HSE06 run on interstitial F in amorphous In-Ga-Zn oxide (In:Ga:Zn = 2:1:3), mean over sites (remark: a learned potential made the glass; not checked against measurements; a lower hop is often missed; one hop doesn't show how mobile it is) finished: lowest single-hop barrier (charge -1, F moves to another place) = 0.94 eV
HSE06 (relaxed in HSE06) run on interstitial H in amorphous In2O3 (in cells of 150 atoms), site-averaged value (remark: a learned potential made the glass; not checked against measurements; in r2SCAN it would probably ionise first at most sites; a larger cell would probably lower r2SCAN's barrier at most sites) finished: lowest single-hop barrier (charge -1, H moves among the metals) = 0.83 eV
HSE06 (relaxed in HSE06) run on F interstitial in amorphous InGaZnO₄ (cooling rate 270 K/ps), site-averaged value (remark: a learned potential made the glass; not checked against measurements; a lower hop is often missed; one hop doesn't show how mobile it is) finished: lowest single-hop barrier (charge -1, F moves to another place) = 0.95 eV
DD-PBE0 run on fluorine interstitial (F_i) in a-In-Ga-Zn-O with In:Ga:Zn = 1:3:6, site-averaged value (remark: a learned potential made the glass; not checked against measurements; a lower hop is often missed; one hop doesn't show how mobile it is) finished: lowest single-hop barrier (charge -1, F moves to another place) = 0.85 eV